Computed values

the reaction cyclo[C(CH2CH2)CH(O)CHCHCHCH]* → cyclo[C(CHCH2)CH(O)CHCHCHCH]* + H* on Ru(10-15) / RPBE//rev-vdW-DF2 / activation energy (Ea) relative to the adsorbed reactant state: 0.57 eV
low quartz (silica), complex formed by F at the O position and Sn at the Si position, charge 0, spin 1/2, about C1 symmetry, nucleus: Sn with 3 O at 1.93 to 1.97 Å, part of the defect and with the most spin / PBEsol on HSE06 geometries (remark: the isotropic part lacks core polarization) / Fermi contact term of the ¹¹⁹Sn hyperfine interaction: -14653 MHz / ¹¹⁹Sn dipolar hyperfine coupling T (A∥ = a_iso + 2T): -252 MHz
amorphous InGaZnO4 of low density (5.53 g/cm³), O atom (neighbours Ga at 1.86 Å (which has 4 O), Zn at 2.01 Å (3 O), Zn at 2.04 Å (4 O), In at 2.56 Å (6 O); 2.45 Å from the defect) at an O vacancy (charge +2; the missing O was bonded to 2 Ga and 2 Zn; nearest metals Zn at 2.1 Å, Ga at 2.3 Å, Ga at 2.4 Å, Zn at 2.4 Å and Ga at 2.9 Å) / LAK on r2SCAN geometries (remark: such values missed their lab check; a learned potential made the glass) / C_Q (e²qQ/h) of ¹⁷O: 4.50 MHz / electric-field-gradient (EFG) asymmetry η: 0.51
aluminum nitride (AlN), N-on-Al antisite defect, charge -1, spin 1/2, about Cs symmetry, nucleus: Al with 4 N at 1.87 to 1.95 Å, 2.33 Å from the atom with the most spin, mean of 2 alike / DD-PBE0 on HSE06 geometries (remark: the isotropic part lacks core polarization) / isotropic component of the aluminum-27 hyperfine interaction: 12.4 MHz / axial hyperfine coupling constant b of ²⁷Al with A∥ = a + 2b: 1.73 MHz
CCCHCHCHCO on Cu(111) / rev-vdW-DF2 / shortest interfacial C–Cu bond, adsorbate C to surface Cu: 1.99 angstrom / maximum C-C bond length within the adsorbate: 1.43 angstrom / C-O bond length of the adsorbed species: 1.16 angstrom
indium–mercury neutral-atom pair in isolation, putative electronic ground state / scalar-relativistic r2SCAN / highest occupied molecular orbital energy at a separation of 0.4 Å: -3.11 eV / highest occupied molecular orbital energy at a separation of 0.45 Å: -6.03 eV / highest occupied molecular orbital energy at a separation of 0.5 Å: -4.97 eV / highest occupied molecular orbital energy at a separation of 0.6 Å: -2.53 eV / highest occupied molecular orbital energy at a separation of 0.7 Å: -3.23 eV / highest occupied molecular orbital energy at a separation of 0.8 Å: -4.34 eV
amorphous Si3N4 with surface densities of 4.3 NH2 and 4.3 NH per nm², reaction N-H* + Hf(OtBu)4 → N-Hf(OtBu)3* + tBuOH (Hf(OtBu)4 = tetrakis(tert-butoxo)hafnium) at a full inhibitor layer of acetic acid (bound by AcOH + NH2* → C2H3O2* + NH3; 4.3 per nm²), A = 1.16 nm² per cell / ωB97M-V//r2SCAN+rVV10 (remark: not checked against measurements; from a constrained structure, not a true saddle; its edge-sharing tetrahedra may be unusually reactive; one patch of a glass that a learned potential made; the slab has a lower form) / ΔE‡ relative to the separated reactants: 1.22 eV / shift of the transition-state energy by the inhibitor, inhibited less uninhibited surface, each at its best site: 2.29 eV
hydrogen-passivated Si(100)-2×1 surface with a single H on every dimer atom, O atom (in C5H6F3O2; bonded to H and C; donating an H bond to O) of reacted trifluoroacetylacetone (enol) (turned into C5H6F3O2 (with H from the slab, on Si)), θ = 0.85 nm⁻² / HSE06 ΔSCF on r2SCAN+rVV10 geometries (remark: its lab check passed, but had no case like this; other products may be lower) / O 1s core-level binding energy (CLBE, from the surface's pre-adsorption vacuum level, aligned to one measured peak): 537.61 eV
transition state in the aqueous cleavage of the Hf-O bond of Hf(OH)3-OHf(OH)3 (a cluster model of HfO2) by OH⁻, 1 further explicit water, etchant at 1 mol/L, hydrolysis; at this point: Hf-O breaks / B3LYP-D4/C-PCM / Hf–O_LG distance (LG: leaving group): 3.285 angstrom / imaginary frequency magnitude: 73 cm-1
aluminum antimonide (AlSb), Si interstitial / G0W0 from r2SCAN + r2SCAN+rVV10 relaxation energies (remark: a lower state may be missing; spin-orbit coupling matters here, and is left out; a charge may not be stable; not converged with the cell's size; not checked against measurements) / (0/2-) level relative to the valence band maximum: 1.58 eV
Er_Li defect at the (11-20) 180° domain wall in R3c LiNbO3, Y wall, defect charged +2, at (0.25, 0.25, 0.25) of the rhombohedral cell of the unpolarized parent, 82 Å² of wall for each defect / r2SCAN on r2SCAN+rVV10 geometries (remark: not checked against measurements; uncorrected for its images' field, which can attract the wall) / easier-direction activation barrier for a domain-wall step across the defect: 0.120 eV / ΔE‡ of the domain-wall step through the defect, harder direction: 0.129 eV / maximum cumulative energy rise as the domain wall passes the defect, easier direction: 0.243 eV / maximum cumulative energy rise as the domain wall passes the defect, harder direction: 0.244 eV
the reaction CH2CCCHCHC* → CHCCCHCHC* + H* on Ni/Si-terminated NiSi(111) / harmonic transition-state theory on RPBE//rev-vdW-DF2 / log10 of the forward rate constant in s⁻¹ at 200 °C: -1.0 / log10 of the forward rate constant in s⁻¹ at 300 °C: 1.5 / log10 of the forward rate constant in s⁻¹ at 400 °C: 3.2 / log10(k_rev/s⁻¹) at 300 °C, per site at unit coverages: 2.2
gaseous SeO2Br⁻, singlet, anion of: bromodioxoselenium / ωB97X-D3(BJ) / selenium–oxygen distance (centre to ligand): 1.618 angstrom / distance between Se and Br: 2.616 angstrom / bond angle ∠(Br–Se–O): 102 degrees / ∠O–Se–O: 111 degrees
hydroxylated bixbyite In2O3(111), with 3.4 bridging OH per nm², O atom (in CH3O3S; bonded to S, and to In of the surface; one of 3 alike) of the adsorbed product of the step OH* + MeSO3H → O3SMe* + H2O, coverage 0.56 per nm² / r2SCAN ΔSCF on r2SCAN+rVV10 geometries (remark: its lab check passed, but had no case like this; the product may have lower forms) / O 1s core-level binding energy (CLBE, from the surface's pre-adsorption vacuum level, aligned to one measured peak): 536.85 eV / ΔEB(O 1s) relative to the substrate line: 2.98 eV / O 1s XPS shift due to initial-state effects, measured from the substrate's own peak: 1.51 eV / O 1s core-level shift from the substrate line (final-state part only): 1.47 eV
an As dangling bond (backed by one As, one Ga and one In) near the interface of Al2O3 on As-terminated In0.5Ga0.5As(001), 1.4 Å into the In0.5Ga0.5As from interface 2, the lower As-terminated (001) face of In0.5Ga0.5As against Al2O3, total charge 0, reaction: among the atoms of As• + H2O, a step that breaks O-H and forms As-H / hybrid DFT (HSE06) (remark: one path at one site in one model; not checked against measurements) / formation energy of the final state from the neutral dangling bond and gas-phase H2O: -0.79 eV
wurtzite GaN (P63mc), interstitial F, charge -1, no free-carrier scattering, 1e20 defects/cm³, averaged over directions / HSE06 (partly with r2SCAN force constants) + T-matrix and Boltzmann transport (remark: the same calculation in r2SCAN missed its lab check on dopants that give free carriers; the defect's scattering is probably a little low) / phonon thermal conductivity kph at 300 K for a Casimir length of 20 nm: 18.6 W/(m K) / phonon thermal conductivity kph at 300 K for a Casimir length of 100 nm: 45.8 W/(m K) / phonon thermal conductivity kph at 300 K for a Casimir length of 1000 nm: 95.5 W/(m K)
amorphous In-Zn oxide (In:Zn = 5:1), Zn atom (neighbours O at 1.93, 1.97, 2.00 and 2.13 Å; nearest metal Zn at 3.00 Å; 4.0 Å from the defect) at interstitial H (charge 0; as H on metal; nearest metals Zn at 1.7 Å, In at 2.1 Å, In at 3.0 Å, In at 3.1 Å and In at 3.2 Å) / DFT (r2SCAN) (remark: a learned potential made the glass; the structure isn't a minimum in HSE06; the isotropic part lacks core polarization; this form is never the stable one in HSE06) / isotropic part of the ⁶⁷Zn hyperfine interaction: -10.6 MHz / ⁶⁷Zn hyperfine tensor eigenvalue closest to zero: -4.6 MHz / intermediate-magnitude principal value of the ⁶⁷Zn hyperfine tensor: -13.0 MHz / ⁶⁷Zn HFC tensor principal value of greatest magnitude: -14.2 MHz
gas-phase dissociative ionization e⁻ + SnMe2(OMe) → SnMe(OMe) + CH3⁺ + 2 e⁻ / r2SCAN-D4//ωB97X-D3(BJ) (remark: not checked against measurements) / thermodynamic threshold energy at 0 K: 11.34 eV
Ta-segregated Mo(110)/3C-SiC(111) coincidence interface, Si-terminated, areal solute density 1/0.84 nm⁻², commensurate 6:5 surface cells, θ = 19.5°, ε(SiC) = 2.3%, 0.2% / DFT (r2SCAN) (remark: not checked against measurements; an idealized interface, with no sites tried inside the SiC) / E_seg,min (from a bulk Mo substitutional site, negative if bound): -0.10 eV
zinc oxide (ZnO), In interstitial, in the lowest-energy configuration along its migration path / DFT (r2SCAN) (remark: depends on the cell's size; not checked against measurements) / P_min (q = +3, EF at VBM), lowest principal value of the elastic dipole tensor Pij (P > 0 for expansion): 21.2 eV / middle eigenvalue of the elastic dipole tensor, charge state +3, EF at the valence band maximum (positive for lattice expansion): 25.7 eV / most positive principal value of the elastic dipole tensor for charge state +3, Fermi level pinned at the VBM (positive for an expansive defect): 27.6 eV
cleavage of the RhBr–O bond in gas-phase RhOBr / CCSD(T)//ωB97X-D3(BJ) (remark: not checked against measurements; some of this molecule's thresholds have a large triples correction) / bond strength (BDE, 0 K): 3.91 eV
hafnium lead carbide MAX phase, at the r2SCAN equilibrium geometry / DFT (r2SCAN) / Sharvin conductance per unit area through the (0001) plane: 0.266 ×10¹⁵ S/m² / Sharvin conductance per unit area through the (10-10) plane: 0.665 ×10¹⁵ S/m² / Sharvin conductance per unit area through the (11-20) plane: 0.669 ×10¹⁵ S/m² / Sharvin conductance per unit area through the (10-11) plane: 0.658 ×10¹⁵ S/m²
gaseous TaF4(CO), name: carbonyltetrafluorotantalum / ωB97M-V//ωB97X-D3(BJ) (remark: not checked against measurements) / adiabatic electron affinity (AEA): 2.20 eV
indium phosphide (InP) (F-43m), isotropic in-plane tensile strain, (100) orientation, out-of-plane lattice spacing optimized / HSE06 on r2SCAN geometries (remark: not checked against measurements; a rough estimate, from a coarse k-mesh) / theoretical biaxial strength estimated at the peak-stress strain from r2SCAN: 11.9 GPa